{"formula": "a free-standing (100) film of 6 cation layers cut from non-polar orthorhombic (Pbcn) Hf0.5Zr0.5O2", "case": "indexed on a 4.9 × 5.7 × 5.2 Å cell, Hf and Zr in alternate planes, with 1 H2O taken up on each face per 30 Å² cell", "xc": "r²SCAN on r²SCAN+rVV10 geometries", "remark": "the same calculation in r2SCAN+rVV10 missed its lab check; the bare film is only metastable", "binding energy per adsorbed H₂O relative to the pristine film (negative for favorable binding) [eV]": -2.056}